DFT results

Calculations on an O vacancy near the interface of orthorhombic HfO2(100) on amorphous Al2O3 (4.2 Å into the amorphous Al2O3 from interface 1, at a site bonded to 3 Al) with HISS (remark: one site in one model; not converged with the cell's size; a lower structure may be missing; the same calculation in HSE06 missed its lab check) yield a transition level above valence band of orthorhombic HfO2 (+2/0) of 4.39 eV.
Calculations on interstitial H near the interface of orthorhombic HfO2(100) on amorphous SiO2 (2.8 Å into the amorphous SiO2 from interface 2, bonded to 1 O at charge +1, bonded to 1 Hf + 1 Si at charge -1) with r2SCAN meta-GGA (remark: one site in one model; a metastable level in HSE06; its depth differs with its charge; the same calculation in HSE06 missed its lab check) yield a transition level above valence band of orthorhombic HfO2 (0/-1) of 1.60 eV.